{"compound": "NaNbO3 crystallized in a perovskite lattice", "system": "stress-free, space group Cc, pseudocubic axes a ≤ b ≤ c", "method": "PBEsol on r2SCAN+rVV10 geometries", "remark": "not checked against measurements; functionals give different space groups", "mean Born effective charge of Na along a [e]": 1.10, "mean Born effective charge of Na along b [e]": 1.10, "mean Born effective charge of Na along c [e]": 1.10, "mean Born effective charge of Nb along a [e]": 7.57, "mean Born effective charge of Nb along b [e]": 7.54, "mean Born effective charge of Nb along c [e]": 7.54}